DFT results

- CsPbInCl6 in P312, -2.4% strain along the [11-20] axis, no transverse cell relaxation: r2SCAN (remark: without LO-TO splitting) highest phonon wavenumber at q = 0 (without LO–TO splitting) 265 cm^-1
- In2GaAsBi2 in I-4m2: LDA (remark: without LO-TO splitting) highest phonon wavenumber at q = 0 (without LO–TO splitting) 201 cm^-1
- SrIrZn2 in R3m, (0001)-plane biaxial strain: -4.5%: r2SCAN (remark: without LO-TO splitting) highest phonon wavenumber at q = 0 (without LO–TO splitting) 281 cm^-1
- Cu3Al in Imm2, on the lattice of Ag3Al: PET-OMat-S (machine-learned potential) (remark: without LO-TO splitting) highest phonon wavenumber at q = 0 (without LO–TO splitting) 111 cm^-1